Within r²SCAN+SOC, NbRhSb (F4̄3m) is found to have an electronic DOS in a window of about ±0.2 eV centered on the Fermi energy of 1.397 states/eV per atom.
TiAuIn₂ (P4/mmm) was studied in r2SCAN meta-GGA, where its electronic DOS in a window of about ±0.2 eV centered on the Fermi energy equals 0.540 states/eV per atom and its average electron speed at the Fermi level equals 4.472 10⁵ m/s.